Compound & Symmetry & Case & Functional & Result \\
\hline
LuZnSi & No. 187 & wavelength: 633, thickness: 10 & DFT (PBEsol) & chroma √(a*² + b*²) 7; solar absorption efficiency of a flat surface 50 %; luminous transmittance in daylight (10 nm film) 26 %; hyperbolic bandwidth 0.00 eV; 633 nm reflectivity contrast between light polarizations 11 points \\
MgCdSn2O6 & R3 & - & DD-r2SCANH with spin-orbit coupling & minimum direct energy gap less the fundamental gap with the dielectric-dependent hybrid DD-r²SCANH 0.11 eV \\
CsSb3Te2 & No. 5 & - & r2SCAN+rVV10 & enthalpy of formation -0.35 eV/atom \\
RbNbO3 & No. 221 & - & r2SCAN with spin-orbit coupling & spin-orbit split-off energy Δ_SO (r2SCAN) 0.018 eV; r²SCAN spin-splitting energy ΔE at the VBM 0.000 meV; Rashba spin-orbit coupling strength at the top of the valence band in r2SCAN 0.00 eV Å; r2SCAN split-off energy at the conduction band minimum 0.118 eV; spin splitting at the bottom of the conduction band with the r2SCAN meta-GGA 0.000 meV \\